First-principles data

* trigonal Al3MnSc3Si2 [P31m], neutral Si-on-Al antisite defect (SiAl), 27 atoms/cell: r2SCAN meta-GGA (remark: not the ground state) mean outward shift of the defect site's first shell of neighbours -0.021 Å, largest shift of a host atom 0.108 Å
* triclinic Sn3InLa3 [P-1], neutral In vacancy defect (VIn), 28 atoms/cell: r2SCAN meta-GGA mean outward shift of the defect site's first shell of neighbours -0.104 Å, largest shift of a host atom 0.356 Å
* As2Te5 [C2/m], neutral As-on-Te antisite (2-fold site), 35-atom cell: rVV10 mean outward shift of the defect site's first shell of neighbours -0.173 Å, largest shift of a host atom 0.554 Å
* trigonal WNbSi3C5 [P3m1], neutral Si vacancy defect (VSi) (site 3 of 3), 40 atoms/cell: r2SCAN meta-GGA mean outward shift of the defect site's first shell of neighbours 0.214 Å, largest shift of a host atom 0.231 Å
* tetragonal Ni3Pd3PtFe [P-4m2], neutral Ni-on-Pt antisite defect (NiPt), 32 atoms/cell: r2SCAN meta-GGA mean outward shift of the defect site's first shell of neighbours -0.043 Å, largest shift of a host atom 0.088 Å
* Sn2GeSi [P63mc], neutral Si-on-Sn antisite (next to 1 Si and 3 Sn), 32-atom cell: r2SCAN meta-GGA mean outward shift of the defect site's first shell of neighbours -0.161 Å, largest shift of a host atom 0.194 Å
* Gd3Cu3Sb4 [I-43d], neutral Cu vacancy, 40-atom cell: GGA-PBEsol mean outward shift of the defect site's first shell of neighbours -0.067 Å, largest shift of a host atom 0.145 Å
* In3AlP2Sb2 [Amm2], neutral P-on-Sb antisite (next to 4 In), 32-atom cell: HSE06 hybrid DFT mean outward shift of the defect site's first shell of neighbours -0.184 Å, largest shift of a host atom 0.188 Å
* monoclinic IrFr4O4 [C2/m], neutral Fr vacancy defect (VFr) (6-fold site), 36 atoms/cell: GGA-PBEsol (remark: not the ground state) mean outward shift of the defect site's first shell of neighbours 0.216 Å, largest shift of a host atom 0.294 Å
* trigonal ordered Hf0.6Ti0.4Se2 [P-3m1], neutral Hf vacancy defect (VHf) (site 1 of 2), 45 atoms/cell: r2SCAN+D3(BJ) mean outward shift of the defect site's first shell of neighbours -0.058 Å, largest shift of a host atom 0.139 Å
* monoclinic V5KS8 [C2/m], neutral vanadium vacancy defect (Va_V) (site 1 of 3), 28 atoms/cell: GGA-PBEsol mean outward shift of the defect site's first shell of neighbours -0.046 Å, largest shift of a host atom 0.084 Å
* monoclinic Ba2GeO2Te2 [P21/m], neutral Ge vacancy defect (VGe), 28 atoms/cell: r2SCAN meta-GGA mean outward shift of the defect site's first shell of neighbours 0.302 Å, largest shift of a host atom 0.862 Å
* tetragonal Ga2MnTa [P4/mmm], neutral Ga vacancy defect (VGa), 32 atoms/cell: r2SCAN meta-GGA mean outward shift of the defect site's first shell of neighbours -0.048 Å, largest shift of a host atom 0.085 Å
* TaV2Fe3 [P4/mmm], neutral V vacancy, 24-atom cell: r2SCAN meta-GGA mean outward shift of the defect site's first shell of neighbours -0.007 Å, largest shift of a host atom 0.120 Å
* Sn5Ge9Si2 [Cm], neutral Ge vacancy (site 7 of 9), 48-atom cell: r2SCAN meta-GGA mean outward shift of the defect site's first shell of neighbours -0.248 Å, largest shift of a host atom 0.491 Å
* shandite-type Sn2Co3S2, neutral Sn vacancy defect (VSn) (8-fold site), 28 atoms/cell: GGA-PBEsol mean outward shift of the defect site's first shell of neighbours 0.067 Å, largest shift of a host atom 0.094 Å
* monoclinic Ni9PdCo3Fe3 [Pm], neutral Fe-on-Ni antisite defect (FeNi) (site 6 of 9), 32 atoms/cell: r2SCAN meta-GGA mean outward shift of the defect site's first shell of neighbours 0.014 Å, largest shift of a host atom 0.066 Å
* Th2NAsO [P3m1], neutral Th vacancy (next to 1 N and 3 O), 30-atom cell: r2SCAN meta-GGA mean outward shift of the defect site's first shell of neighbours 0.334 Å, largest shift of a host atom 2.077 Å
* tetragonal BiGaCo2Nb2 [I-42d], neutral Bi vacancy defect (VBi), 24 atoms/cell: r2SCAN meta-GGA mean outward shift of the defect site's first shell of neighbours -0.049 Å, largest shift of a host atom 0.102 Å
* trigonal MoTa3Si2C6 [P3m1], neutral Si-on-Mo antisite defect (SiMo), 48 atoms/cell: r2SCAN meta-GGA mean outward shift of the defect site's first shell of neighbours -0.134 Å, largest shift of a host atom 0.177 Å
* TaNbSi2P2 [P4mm], neutral P vacancy (next to 1 Nb, 4 P and 4 Ta), 24-atom cell: r2SCAN meta-GGA mean outward shift of the defect site's first shell of neighbours 0.008 Å, largest shift of a host atom 0.075 Å
* tetragonal NiRuHfSi2 [I-4m2], neutral Ru-on-Hf antisite defect (RuHf), 25 atoms/cell: r2SCAN meta-GGA mean outward shift of the defect site's first shell of neighbours 0.006 Å, largest shift of a host atom 0.135 Å
* tetragonal CuRh4Hf5 [P4/mmm], neutral Cu-on-Rh antisite defect (CuRh) (next to 1 Cu, 8 Hf and 5 Rh), 40 atoms/cell: r2SCAN meta-GGA mean outward shift of the defect site's first shell of neighbours -0.012 Å, largest shift of a host atom 0.107 Å
* Hf2Pt2AlSb [Fdd2], neutral Hf vacancy, 24-atom cell: r2SCAN meta-GGA mean outward shift of the defect site's first shell of neighbours -0.013 Å, largest shift of a host atom 0.135 Å